DFT results

clean cobalt (0001) surface, ordered monolayer of the phosphonic acid C12H27O3P (R-PO(OH)2 → RPO3H* + ½ H2, R = dodecyl), 4.76 × 10¹⁴ molecules/cm², 1 per cell by rev-vdW-DF2 (remark: not checked against measurements; uncertain by about 0.2 μB) → Δμ_spin of the ferromagnetic slab (coated − uncoated) 0.0 μB per molecule